Task: estimate the DFT (PBEsol) result for an isolated Rh adatom on Rh(111) with 0.25 ML of Mg substituted into the surface layer (remark: the added element's arrangement is assumed).
Answer: d_min(adatom–Rh) at the lowest-energy adsorption site 2.47 angstrom, perpendicular height over the clean surface's highest atom, in the most favorable site 1.55 angstrom, Bader charge at the most stable site -0.18 e and magnitude of the adatom's Hirshfeld magnetic moment (spin only) at the lowest-energy site 0.00 Bohr magnetons

Task: estimate the ωB97X-D3(BJ) result for gaseous HfCl3(StBu) (name: (tert-butanethiolato)trichlorohafnium).
Answer: shortest Hf–Cl bond length (central atom to ligand) 2.316 angstrom, max. central atom-ligand distance d(Hf-Cl) 2.334 angstrom, Hf–S distance 2.385 angstrom, smallest ∠(Cl–Hf–Cl) 109 deg, maximum Cl–Hf–Cl valence angle 111 deg and smallest angle subtended at hafnium by its chlorine and sulfur neighbours 103 deg

Task: estimate the HSE06 ΔSCF result for an O atom (bonded to 2 Si at 1.62 to 1.64 Å with an angle of 131°; 3.9 Å from the defect's centre; 1.7 Å into the Si from the interface) at a regular Si-Si bond with added H (charge 0; spin moment 1 μB; 0.5 Å into the Si from the interface) in a stack of SiO₂/Si(001) (model 3) (remark: atoms' shifts narrowly missed their lab check; one small model of the interface; the mean of any spin-split line; the passivant doesn't stay bonded at the defect; the named bond stays whole, and another breaks; includes this model's interface dipole).
Answer: O 1s core-level shift with respect to the mean binding energy in the interior of a-SiO₂ without the defect -1.57 eV

Q: What does rev-vdW-DF2 give for the (111) facet of Rh₂Si in No. 62 (outer planes as cut: Rh/Rh/Si/Si at depths of 0.0/0.2/0.3/0.5 Å, axes: 5.5 × 3.9 × 7.4 Å) (remark: not checked against measurements)?
A: The electron work function is 4.99 eV.

Q: What does r2SCAN meta-GGA give for an O vacancy near the interface of SiO2 on 4H-SiC(11-20) (4.9 Å into the amorphous SiO2 from interface 1, at a site bonded to 2 Si) (remark: one site in one model; not converged with the cell's size; the same calculation in HSE06 missed its lab check)?
A: The +2/0 trap level above the valence band edge of 4H-SiC is 1.04 eV.

Task: estimate the r2SCAN+rVV10 result for a Cl atom (bonded to Ru of the surface; one of 3 alike) of reacted InCl3 (split into In (on Ru) and 3 × Cl (on Ru)) on Ru(0001) with a quarter monolayer of atomic oxygen adsorbed at hcp hollows in a (2×2) arrangement (adsorbed at an areal density of 0.99/nm²) (remark: other products may be lower).
Answer: adsorbate–surface Cl–Ru bond length 2.34 angstrom and height above the topmost non-hydrogen atom of the adsorbate-free surface 1.2 angstrom

Task: estimate the r2SCAN meta-GGA result for an O atom (bonded to 2 In, 1 Ga and 1 Zn at 1.91 to 2.60 Å) in amorphous InGaZnO4 of low density (4.75 g/cm³) (defect-free, quenched sample 7) (remark: such values missed their lab check; a learned potential made the glass).
Answer: ¹⁷O quadrupole coupling constant (C_Q) 5.08 MHz and EFG asymmetry parameter η 0.17

Task: estimate the r2SCAN+rVV10 with HSE06 band edges result for a hydrogen interstitial in 2H-tungsten diselenide in No. 194 (remark: such peaks were too low in GaN; not checked against measurements).
Answer: emission peak energy for radiative hole capture in charge state 0 0.99 eV

Task: estimate the HSE06 on r2SCAN geometries result for an In atom (with a share of the trapped electrons; neighbours O at 2.14, 2.17, 2.22 and 2.24 Å; nearest metal In at 2.90 Å; 4.18 Å from the defect) at interstitial H (charge -1; as a hydroxyl; nearest metals Zn at 2.2 Å, Zn at 2.7 Å, In at 2.7 Å, Zn at 2.7 Å and Zn at 2.8 Å) in amorphous In-Ga-Zn oxide (In:Ga:Zn = 1:1:4) (remark: such values missed their lab check, which had only other elements; a learned potential made the glass; it may ionize in a larger cell; metals trap two of the electrons, and in HSE06 such forms are almost never as stable as charge +1).
Answer: ¹¹⁵In quadrupolar coupling constant C_Q 212 MHz and EFG asymmetry parameter η 0.48

Q: What does optB88-vdW//rev-vdW-DF2 give for the decomposition of surface-bound O₃ to surface-bound O₂ and O on Ir(111) already carrying 5.8 O adatoms per nm² (supercell area of 1.03 nm²) (remark: the same calculation in rev-vdW-DF2 missed its lab check on clean surfaces' barriers; an adsorbed state may be short-lived; it may split as it lands; no saddle was found on the path)?
A: The top of the proposed energy profile, referenced to the adsorbed reactant is 0.00 eV.

Task: estimate the ωB97M-V//ωB97X-D3(BJ) result for gaseous C2F3⁺ (cation of: trifluorovinyl radical) (remark: a ground state's spin is unsure).
Answer: spin multiplicity of the ground state 3

Task: estimate the r2SCAN with HSE06 band edges result for interstitial Ar in InAl7N8 in Cm (an ordered alloy) (remark: the carriers may be the host's own; a lower state may be missing; such peaks were too low in GaN).
Answer: photoluminescence peak energy for radiative recombination of a conduction-band electron with the defect in charge state +1 1.52 eV